Relaxed structures from a DFT study of a Ga vacancy near the interface of Si3N4 on the polar faces of Al0.25Ga0.75N

They can include metastable forms and reference structures, such as a clean host or a free molecule. Learned potentials proposed many of the starting structures, and made any amorphous part.

A periodic cell (Al40Ga109H42N292Si100, charge -2, net moment 1 μB), relaxed in HSE06:
583
Lattice="11.0371 11.4701 0 -11.9201 11.4701 0 -0.3003 -0.2072 23.7841" pbc="T T T"
H -4.186 10.321 0.021
H 7.275 10.322 0.006
N 0.041 6.631 0.534
N -1.72 12.67 0.47
N 9.757 12.671 0.469
N -0.4 18.102 0.523
N -2.304 4.41 0.678
N -2.748 15.879 0.666
N 0.752 3.52 0.837
N 2.123 8.9 0.848
N -0.916 9.681 0.83
N -7.173 11.076 0.77
N 4.305 11.076 0.767
N -4.929 13.45 0.792
N 6.549 13.45 0.797
N -8.087 14.184 0.832
N 3.39 14.185 0.832
N 0.312 14.992 0.829
N -5.831 16.496 0.76
N 5.651 16.495 0.765
N 1.685 20.37 0.832
N -1.358 21.147 0.822
N -3.171 7.373 0.922
N -6.233 8.041 0.914
N 5.241 8.039 0.907
N -10.284 11.885 0.945
N 1.195 11.886 0.95
N 2.662 17.275 0.933
N -3.613 18.842 0.907
N 3.102 5.805 0.958
N -4.007 10.421 1.007
N 7.467 10.422 0.989
Ga -1.336 7.859 1.341
Al -2.226 10.972 1.324
Al 9.247 10.963 1.313
Ga -3.18 13.975 1.252
Ga 8.299 13.965 1.251
Al 0.406 1.673 1.361
Ga -0.525 4.869 1.399
Ga -3.645 5.573 1.447
Ga 1.793 7.05 1.381
Al 0.84 10.192 1.428
Ga -5.381 11.748 1.43
Ga 6.099 11.743 1.429
Ga -8.561 12.361 1.441
Ga 2.92 12.364 1.44
Al -0.034 13.152 1.36
Ga -6.228 14.663 1.405
Ga 5.245 14.659 1.404
Ga -0.969 16.343 1.398
Ga -4.082 17.047 1.448
Ga 1.349 18.519 1.382
Ga -1.78 19.32 1.351
Al 0.398 21.656 1.416
Ga 2.583 4.095 1.464
Al 4.766 6.268 1.462
Ga -4.492 8.632 1.549
Ga 6.991 8.628 1.543
Ga -7.582 9.326 1.499
Ga 3.905 9.327 1.5
Ga 2.136 15.573 1.463
Al 4.316 17.738 1.456
N -2.251 10.935 3.238
N 9.221 10.936 3.222
N 0.357 1.749 3.275
N -0.513 4.843 3.31
N -1.374 7.838 3.297
N 0.86 10.076 3.331
N -0.084 13.226 3.271
N -3.13 13.981 3.25
N 8.35 13.984 3.255
N -0.964 16.311 3.29
N 1.302 18.587 3.349
N -1.819 19.299 3.294
N 0.423 21.541 3.317
N 2.575 4.052 3.407
N -3.65 5.546 3.367
N -6.65 6.328 3.37
N 4.826 6.328 3.377
N 1.734 7.11 3.373
N 6.938 8.627 3.431
N -7.577 9.322 3.42
N 3.893 9.323 3.419
N -5.394 11.675 3.373
N 6.081 11.679 3.371
N -8.43 12.421 3.384
N 3.049 12.427 3.383
N -6.26 14.789 3.356
N 5.219 14.792 3.358
N 2.13 15.53 3.405
N -4.096 17.008 3.35
N -4.527 8.612 3.454
Al 3.048 5.827 3.931
Ga -0.932 9.648 3.936
Ga -10.237 11.901 3.928
Ga 1.241 11.921 3.924
Ga -1.822 12.718 3.946
Ga 9.653 12.698 3.947
Ga -4.92 13.486 3.937
Ga 6.553 13.481 3.936
Al 2.591 17.307 3.94
Ga -1.382 21.083 3.9
Ga 0.805 3.512 3.971
Ga -2.275 4.282 3.955
Ga -0.03 6.604 3.997
Ga -3.147 7.34 3.982
Al -6.264 8.076 4.017
Al 5.224 8.081 4.027
Al 2.14 8.854 4.002
Ga -4.026 10.436 3.974
Ga 7.448 10.424 3.974
Ga -7.135 11.14 4.04
Ga 4.342 11.143 4.039
Ga -8.014 14.221 3.994
Ga 3.454 14.231 3.994
Ga 0.348 15.006 3.979
Ga -2.716 15.768 3.957
Al -5.819 16.529 3.99
Al 5.645 16.526 3.978
Ga -3.591 18.813 4.044
Al 1.694 20.312 3.998
Ga -0.477 18.073 4.067
N -1.33 21.359 5.812
N -1.39 1.231 5.899
N 0.774 3.535 5.924
N -2.221 4.299 5.903
N -5.352 5.038 5.862
N 2.994 5.836 5.853
N -0.032 6.553 5.946
N -3.139 7.358 5.917
N -6.273 8.128 5.896
N 5.145 8.14 5.897
N -9.296 8.846 5.896
N 2.149 8.849 5.902
N -0.948 9.647 5.886
N -4.056 10.451 5.924
N 7.403 10.46 5.921
N -10.223 11.921 5.899
N 1.252 11.917 5.894
N -1.827 12.689 5.896
N -4.933 13.42 5.904
N 6.543 13.429 5.906
N -8.031 14.208 5.933
N 3.453 14.22 5.933
N 0.337 14.97 5.926
N -2.669 15.76 5.897
N -5.832 16.483 5.867
N 2.614 17.307 5.855
N -0.315 17.889 5.898
N -3.744 18.804 5.882
N -7.107 11.125 5.99
N 4.358 11.133 5.988
Ga -2.721 2.499 6.517
Ga 2.573 4.046 6.522
Al -0.492 4.795 6.527
Ga -3.597 5.555 6.502
Ga -6.687 6.315 6.523
Ga 4.789 6.321 6.507
Al 1.725 7.089 6.493
Ga -1.363 7.87 6.537
Ga -4.5 8.643 6.508
Ga 6.984 8.614 6.502
Al -7.58 9.355 6.527
Al 3.882 9.365 6.528
Ga -2.27 10.918 6.545
Al -5.371 11.683 6.535
Al 6.097 11.678 6.536
Ga -3.155 13.983 6.511
Ga -6.252 14.727 6.535
Ga 5.223 14.73 6.535
Ga 2.113 15.533 6.514
Al -0.923 16.302 6.509
Ga -4.025 17.073 6.491
Al 1.266 18.535 6.483
Ga 0.383 1.722 6.561
Ga -10.611 10.113 6.584
Ga 0.827 10.142 6.551
Ga 9.161 10.918 6.577
Ga -8.466 12.428 6.569
Ga 3.006 12.438 6.564
Ga -0.058 13.198 6.56
N -0.486 4.79 8.424
N -3.646 5.554 8.439
N 1.725 7.094 8.385
N -7.548 9.33 8.419
N 3.912 9.333 8.421
N -5.381 11.685 8.44
N 6.09 11.692 8.441
N -0.927 16.257 8.419
N -4.091 17.026 8.436
N 1.309 18.569 8.383
N 0.419 1.702 8.534
N -2.723 2.51 8.46
N 2.613 4.007 8.485
N -6.639 6.315 8.484
N 4.825 6.316 8.475
N -1.372 7.909 8.479
N -4.528 8.626 8.454
N 6.93 8.64 8.455
N -10.612 10.203 8.536
N 0.842 10.189 8.525
N -2.268 10.913 8.498
N 9.201 10.937 8.511
N -8.492 12.474 8.532
N 2.978 12.472 8.529
N -0.025 13.165 8.534
N -3.162 13.971 8.457
N -6.289 14.752 8.497
N 5.19 14.757 8.495
N 2.171 15.479 8.482
N -1.802 19.433 8.643
Ga -2.278 4.31 9.033
Ga -0.036 6.601 9.027
Ga -3.164 7.359 9.02
Al -6.254 8.088 9.031
Al 5.228 8.091 9.024
Ga -2.716 15.798 9.014
Al -5.799 16.511 9.04
Ga -0.512 18.122 8.951
Ga -3.553 18.86 8.954
Ga -1.392 1.239 9.116
Ga 0.847 3.514 9.13
Al -5.37 5.033 9.054
Ga 3.03 5.815 9.086
Ga -9.327 8.847 9.112
Ga 2.153 8.857 9.11
Ga -4.052 10.41 9.085
Ga 7.425 10.4 9.087
Ga -7.167 11.131 9.064
Ga 4.309 11.135 9.064
Ga -1.833 12.712 9.105
Ga -4.935 13.473 9.087
Ga 6.538 13.468 9.092
Al -8.017 14.23 9.103
Al 3.451 14.233 9.098
Ga 0.393 15 9.118
Ga 2.574 17.289 9.085
Ga -0.921 9.695 9.19
Al -10.197 11.925 9.176
Al 1.273 11.926 9.167
Ga -1.363 21.15 9.177
N -5.345 5 10.95
N -3.135 7.381 10.93
N -6.264 8.086 10.923
N 5.2 8.085 10.917
N -2.725 15.779 10.949
N -5.798 16.467 10.942
N -0.436 18.093 10.938
N -3.607 18.842 10.915
N -2.282 4.315 10.96
N 2.963 5.842 11.038
N -0.019 6.641 10.954
N -7.21 11.047 11.009
N 4.264 11.048 11.009
N -8.017 14.236 11.006
N 3.462 14.234 11.002
N 2.534 17.31 11.04
N -1.409 1.305 11.061
N 0.821 3.5 11.13
N -9.299 8.809 11.086
N 2.173 8.806 11.082
N -4.047 10.409 11.051
N 7.431 10.414 11.056
N -10.224 11.933 11.103
N 1.247 11.92 11.094
N -1.852 12.763 11.053
N -4.882 13.448 11.064
N 6.597 13.452 11.067
N 0.382 14.96 11.127
N -0.923 9.753 11.213
N -1.354 21.253 11.247
Ga -0.509 4.864 11.526
Ga 4.786 6.271 11.549
Ga 6.985 8.587 11.55
Ga -0.948 16.345 11.501
Ga -1.823 19.363 11.518
Al 0.355 1.711 11.648
Al -2.693 2.578 11.581
Ga -3.617 5.619 11.584
Ga -6.696 6.27 11.555
Ga -1.381 7.9 11.604
Ga -4.496 8.596 11.566
Al -7.556 9.264 11.6
Al 3.925 9.263 11.596
Ga -5.453 11.639 11.59
Ga 6.027 11.633 11.591
Al -0.087 13.182 11.641
Al -3.132 14.054 11.569
Ga -6.247 14.703 11.618
Ga 5.227 14.698 11.623
Ga -4.057 17.095 11.561
Al 1.67 7.071 11.675
Ga -2.347 11.03 11.749
Ga 9.141 11.022 11.749
Ga -8.438 12.439 11.705
Ga 3.036 12.438 11.701
Al 1.222 18.537 11.664
Ga 2.606 4.059 11.777
Ga 2.158 15.531 11.772
Ga -10.547 10.117 11.867
Ga 0.941 10.119 11.861
H 0.238 1.531 13.231
H -0.205 12.973 13.222
H -8.164 12.605 13.294
H 3.278 12.598 13.29
N -2.542 2.947 13.391
N -5.824 11.487 13.425
N 5.65 11.497 13.427
N -2.981 14.412 13.38
N -1.129 16.665 13.444
N -0.683 5.199 13.457
N -3.401 5.768 13.501
N -6.465 6.1 13.457
N 5.001 6.104 13.454
N -1.492 7.812 13.499
N -4.502 8.275 13.456
N 6.97 8.281 13.451
N -3.854 17.234 13.491
N 0.949 18.624 13.547
N -1.937 19.275 13.455
N 1.388 7.155 13.551
N -7.423 8.683 13.559
N 4.05 8.687 13.556
N 2.947 4.277 13.66
N -6.351 14.61 13.733
N 5.127 14.61 13.734
N 2.508 15.747 13.657
N -9.896 9.835 13.824
N 1.568 9.831 13.819
N -2.904 11.476 13.811
N 8.571 11.484 13.819
H -0.018 4.535 13.878
Si -2.327 4.565 13.932
H -7.218 9.616 13.948
H 4.258 9.621 13.943
H -5.38 14.863 13.945
H 6.098 14.862 13.947
Si -2.771 16.037 13.914
H -0.463 16.003 13.86
Si -3.087 7.409 14.008
Si -5.994 7.611 14.041
Si 5.486 7.613 14.035
Si -3.525 18.88 13.979
Si -0.219 6.839 14.114
Si -0.67 18.313 14.086
Si -7.371 16.122 14.211
Si 4.106 16.121 14.212
H 0.447 2.655 14.303
Si 2.38 8.348 14.312
H 0.009 14.12 14.297
Si 1.935 19.813 14.311
H -2.165 10.985 14.361
H 9.312 10.985 14.358
Si -6.323 12.821 14.441
Si -4.526 11.198 14.49
Si 6.95 11.198 14.489
Si 5.161 12.826 14.45
Si -3.085 13.199 14.564
Si 8.394 13.196 14.571
N 0.554 3.39 15.013
N 0.114 14.854 15.008
Si 2.173 3.907 15.124
Si -10.578 10.605 15.113
Si 0.896 10.605 15.113
N -4.665 12.861 15.149
Si 1.73 15.378 15.119
N 6.812 12.865 15.155
N -10.394 12.278 15.382
N 1.084 12.275 15.384
N -0.807 10.655 15.535
N -1.245 22.125 15.533
N -2.273 4.321 15.6
N -2.719 15.786 15.585
N -3.019 7.857 15.717
N -8.554 14.215 15.71
N 2.924 14.216 15.709
N -3.458 19.332 15.698
N -1.381 1.842 15.771
N -5.793 7.656 15.755
N 5.683 7.657 15.751
N -4.893 10.183 15.79
N 6.581 10.184 15.788
N -7.264 11.945 15.771
N 4.214 11.947 15.772
N -1.824 13.31 15.766
N -0.391 6.791 15.869
N -7.224 16.308 15.946
N 4.254 16.309 15.947
N -0.834 18.264 15.851
Si -0.862 3.461 16.026
N -8.674 8.048 16.009
N 2.803 8.05 16.008
Si -1.307 14.933 16.014
Si -0.097 0.811 16.133
Si -0.541 12.284 16.134
Si -8.897 12.654 16.144
Si 2.581 12.655 16.144
H -2.43 5.114 16.205
H -2.879 16.581 16.188
N 1.941 5.255 16.255
Si -4.449 8.593 16.289
Si 7.032 8.592 16.277
N 1.499 16.725 16.251
Si -1.676 7.585 16.75
Si -7.11 7.934 16.746
Si 4.37 7.935 16.744
Si -2.119 19.056 16.732
N -10.195 10.029 16.755
N 1.28 10.024 16.753
Si -6.213 10.871 16.775
Si 5.265 10.871 16.774
Si -7.391 14.819 16.839
Si 4.086 14.82 16.84
H -5.515 13.526 16.919
H 5.963 13.528 16.921
Si 0.487 5.753 17.006
Si 0.041 17.229 16.991
Si 3.436 5.399 17.054
Si 2.991 16.87 17.053
Si -0.369 10.205 17.153
Si -0.809 21.674 17.151
Si -8.972 9.163 17.444
Si 2.506 9.163 17.445
N -7.239 9.58 17.378
N 4.238 9.581 17.378
N -0.414 4.218 17.469
N -0.859 15.689 17.458
N -6.236 13.833 17.577
N 5.242 13.836 17.578
H -4.668 6.055 17.698
H -5.112 17.526 17.689
N -1.182 8.919 17.79
N -9.332 12.832 17.789
N 2.147 12.832 17.79
N -1.626 20.388 17.782
N -0.147 0.319 17.86
N -2.078 6.435 17.945
N -0.59 11.789 17.861
N -2.522 17.907 17.933
N 4.048 6.708 17.95
N -4.401 8.774 18.006
N 7.078 8.774 17.997
N -5.08 11.597 18.033
N 6.398 11.598 18.03
N 3.609 18.176 17.951
N 3.493 4.011 18.06
N 3.05 15.483 18.06
H -9.896 12.099 18.189
H 1.583 12.1 18.19
N 0.601 6.75 18.44
N 0.159 18.222 18.43
H -3.174 13.616 18.515
H 8.302 13.618 18.526
Si -3.991 17.469 18.641
Si -3.549 5.998 18.652
Si -4.115 10.367 18.73
Si 7.363 10.366 18.723
Si -9.246 14.206 18.797
Si 2.23 14.207 18.796
Si -1.418 3.895 18.907
Si -1.861 15.367 18.896
N -1.829 2.214 18.979
Si -6.021 12.758 19.008
Si 5.459 12.758 19.007
N -2.272 13.685 18.975
N -3.124 4.435 19.201
Si -0.911 6.518 19.23
N -9.37 8.847 19.183
N 2.107 8.848 19.184
N -3.568 15.906 19.191
Si -1.354 17.989 19.216
Si -1.115 0.688 19.276
N 8.973 10.677 19.348
Si -1.558 12.161 19.277
N -2.505 10.678 19.353
Si -1.373 9.303 19.489
Si -1.816 20.77 19.48
Si -4.98 8.13 19.569
Si 6.5 8.131 19.561
Si 4.272 6.284 19.669
Si 3.827 17.753 19.669
N 1.302 3.036 19.826
Si 1.601 7.269 19.787
N -6.942 11.411 19.809
N 4.535 11.413 19.807
N 0.856 14.505 19.822
Si 1.156 18.738 19.782
N -0.547 4.983 19.933
N -0.991 16.454 19.921
N -8.102 13.767 19.976
N 3.372 13.771 19.978
N -6.501 16.38 20.022
N 4.979 16.381 20.026
N 2.561 5.866 20.126
N -3.982 6.866 20.101
N -6.586 7.93 20.119
N 4.894 7.931 20.116
N 2.117 17.335 20.121
N -4.424 18.336 20.092
N -1.584 7.779 20.171
N -4.841 9.758 20.17
N 6.636 9.759 20.163
N -5.523 13.962 20.22
N 5.954 13.961 20.222
N -2.025 19.247 20.161
Si -4.376 4.06 20.296
Si -4.817 15.533 20.291
N -0.027 9.894 20.437
Si -9.762 10.066 20.42
Si 1.719 10.067 20.422
N -9.783 11.793 20.359
N 1.696 11.794 20.357
N -0.47 21.365 20.428
Si 1.125 4.662 20.471
Si 0.678 16.132 20.465
Si 4.784 9.748 20.648
Si -7.026 14.842 20.611
Si 4.451 14.843 20.613
Si -6.697 9.747 20.651
Si -8.15 12.205 20.654
Si 3.328 12.208 20.654
Si 1.127 1.603 20.907
H -0.383 10.709 20.95
Si 0.685 13.074 20.905
H -0.828 22.175 20.947
N -0.49 0.939 20.997
N -0.932 12.407 20.996
Si -2.788 7.376 21.321
Si -3.228 18.845 21.312
H -0.297 19.691 21.341
N 0.693 7.364 21.399
H 0.148 8.223 21.35
N 0.251 18.833 21.391
N -8.339 9.894 21.515
N 3.141 9.894 21.514
Si -4.218 10.095 21.769
Si 7.264 10.095 21.761
N -4.132 4.325 22.034
N -3.547 11.747 22.021
N 7.933 11.75 22.015
N -4.576 15.798 22.026
N 0.771 4.829 22.183
N -1.935 6.031 22.212
N -3.281 8.744 22.173
N 8.202 8.747 22.158
N 5.531 10.156 22.246
N 0.326 16.299 22.174
N -2.377 17.499 22.201
N -5.949 10.152 22.252
N -7.853 12.412 22.33
N 3.625 12.413 22.329
N -7.414 15.114 22.265
N 4.067 15.114 22.268
Si -1.667 1.255 22.382
N 1.668 2.3 22.393
N -1.37 3.036 22.381
H -6.014 6.136 22.393
H 5.457 6.135 22.386
H -4.348 12.291 22.357
H 7.131 12.291 22.353
Si -2.109 12.726 22.384
N 1.227 13.771 22.389
N -1.812 14.504 22.375
Si -0.169 6.239 22.499
Si -0.611 17.71 22.496
Si -2.522 4.405 22.692
Si -2.965 15.876 22.686
Si -7.428 10.831 22.808
Si 4.053 10.831 22.805
Si -6.159 16.219 22.796
Si 5.32 16.218 22.799
Si 0.368 3.349 22.899
Si -8.498 13.883 22.898
Si 2.978 13.884 22.898
Si -0.074 14.821 22.895
H 1.89 8.68 23.613
H -1.263 9.458 23.593
H 1.458 20.149 23.597
H -1.71 20.913 23.585
H -3.525 7.327 23.697
H -6.504 7.885 23.68
H 4.966 7.877 23.673
H -3.961 18.792 23.683
